DFT results

CoAuInSb (P-1) by DFT (PBEsol) → calculated bandgap energy 0.00 eV
CI3F (Pnma) by DFT (LDA) → calculated bandgap energy 1.73 eV
Fe2PdTi3 (No. 123), +3% biaxial strain in the (001) plane by TPSS → calculated bandgap energy 0.00 eV
Ca2Ni3 (No. 164) by hybrid DFT (HSE06) → calculated bandgap energy 0.00 eV
LaO6Sr2Ta (No. 148), on the lattice of Ba2LaTaO6 by DFT (r2SCAN) → calculated bandgap energy 4.14 eV
CuKS3U (No. 63), +1.5% uniaxial strain along [001], other dimensions held by AM05 → calculated bandgap energy 0.00 eV
RuBi2AlO6 (R-3) by DFT (r2SCAN) → calculated bandgap energy 0.00 eV
InGa6As3Sb4 (R3m) by DFT (LDA) → calculated bandgap energy 0.00 eV
trimagnesium diphosphide (No. 12), -2.4% biaxial strain in the (001) plane, other dimensions held by hybrid DFT (HSE06) → calculated bandgap energy 2.06 eV; vs expt.: unstrained Mg3P2 (Ia-3): band gap 1.6 eV (approximate value)
C6H10Cl4N4Pt (No. 2), at 6 GPa by M05 → calculated bandgap energy 5.18 eV
F8LuSrY (No. 12) by DFT (PBEsol) (remark: doubtful: the cells may differ in a second way, such as a distortion that only some of them made, so their differences needn't come from the stated change) → calculated bandgap energy 6.81 eV
La2NiO12Sr2W2 (No. 166) by DFT (PBEsol) → calculated bandgap energy 1.37 eV